First-principles data

We ran SevenNet-l3i5 (machine-learned potential) on Ge1 O8 Si2 Sn1 (P3, No. 143) and found that its average volume per atom is 18.6 Å^3/atom.
As measured, BiSeI (Pnma) has an ionisation energy of 6.3 eV (approximate, BiOI contamination on sample surface). When the (010) surface of BiSeI (bismuth selenide iodide) (Pnma, No. 62) (4.2 Å thin film) is calculated with DFT (PBEsol), the E_vac − E_VBM is 5.95 eV.
When the (11-20) surface of NiAl7 (P-6m2) (7.1 Å film) is calculated with DFT (PBE) (remark: doubtful), the electronic density of states near the Fermi level (within about 0.2 eV) is 0.535 states/eV per atom.
When the (010) surface of As1 Ga1 In2 P2 (Cc, No. 9) (6.2 Å thin film) is calculated with r²SCAN+D3(BJ), the surface formation energy is 0.86 J/m².